DFT results

r2SCAN+rVV10 run on (013) V3TaC2 surface [Imma] finished: E_surf = 3.33 J/m2
DFT (r2SCAN) run on (01-12) Hf2N surface [P-3m1] finished: E_surf = 2.22 J/m2
DFT (LDA) run on (131) CaSrSi3 surface [Cmcm] finished: E_surf = 0.76 J/m2
DFT (r2SCAN) run on Tb3AlC [Pm-3m], (110) surface finished: E_surf = 1.27 J/m2
DFT (r2SCAN) run on (11-21) Al3CoHf2 surface [P63/mmc] finished: E_surf = 2.07 J/m2
DFT (r2SCAN) run on (0001) HgMgNd surface [P-62m] finished: E_surf = 0.98 J/m2
DFT (r2SCAN) run on (114) Ti7Ca8SiO24 surface [I4/m] finished: E_surf = 1.21 J/m2
DFT (r2SCAN) run on LiPdBi [I4mm], (211) surface finished: E_surf = 0.49 J/m2